Simulation summary

an Au<sub>4</sub>In<sub>3</sub>Li<sub>2</sub>(11-3) slab (C2/m) was studied in r2SCAN meta-GGA, where its surface energy equals 0.58 J/m2.
a CuSb<sub>3</sub>Sn<sub>2</sub>(100) slab (Cc) was studied in RPBE, where its surface energy equals 0.33 J/m2.
a NiPrSi<sub>2</sub>(150) slab (Cmcm) (nonmagnetic calculation) was studied in GGA-PBEsol, where its surface energy equals 1.58 J/m2.
Within r2SCAN meta-GGA, the (10-1) surface of Ba7Sr8CrO16 (C2/m) is found to have a surface energy of 0.48 J/m2.
Within r²SCAN+rVV10, a PbTeTm<sub>2</sub>(105) slab (I4<sub>1</sub>/amd) is found to have a surface energy of 0.97 J/m2.
a GaLi<sub>4</sub>Pd<sub>3</sub>(11-20) slab (R-3m) was studied in r2SCAN meta-GGA, where its surface energy equals 1.01 J/m2.
Within r²SCAN+rVV10, a Sb<sub>3</sub>Sc<sub>4</sub>(310) slab (I-43d) is found to have a surface energy of 1.10 J/m2.
a BeCo(100) slab (Pm-3m) was studied in r2SCAN meta-GGA, where its surface energy equals 2.35 J/m2.
a GaGeNb(113) slab (Fdd2) was studied in r²SCAN+rVV10, where its surface energy equals 2.00 J/m2.
Within r2SCAN meta-GGA, an Ag<sub>16</sub>B<sub>8</sub>In<sub>7</sub>S<sub>32</sub>Sc(110) slab (I-4) is found to have a surface energy of 0.38 J/m2.
Within r2SCAN meta-GGA, a Nb<sub>2</sub>Ta<sub>5</sub>W<sub>5</sub>(311) slab (C2/m) is found to have a surface energy of 2.87 J/m2.
Within r2SCAN meta-GGA, a Ba<sub>5</sub>O<sub>11</sub>Ru<sub>2</sub>(110) slab (C2/c) is found to have a surface energy of 0.79 J/m2.